crystal; system; functional; remark; reactive adsorption energy from the gas (negative if exothermic) [eV]
benzaldehyde adsorbed on α-cristobalite SiO2(101) with 2.4 OSiMe3 and 2.4 OH per nm²; coverage 0.61 per nm², reacted: C8H9O (with CH3 from the surface, on Si); ωB97M-V//r2SCAN+rVV10; "not checked against measurements; one of several forms of this termination; other products may be lower"; -2.19
Si2H6 adsorbed on Cl-terminated Si(100)-(2×1) with one Cl per dimer atom; coverage 0.85 per nm², reacted: split into SiH3Cl (with Cl from the surface, unbound) and SiH3 (on Si), 1 Si-Si bond opened; RPBE-D3//r2SCAN+rVV10; "not checked against measurements; other products may be lower"; -0.42